Calculated properties

At the DFT (PBEsol) level, Al substituting for Si (4-fold site) in MgLa2Zn4Si3 (space group C222) (1 in 9) shows a cell parameter a of 5.945 angstrom, a lattice constant b of 5.950 angstrom, a c of 10.63 angstrom, an average distance from the dopant site to its 4 nearest neighbors of 2.610 angstrom and a relative change in volume per atom of 0.715 %.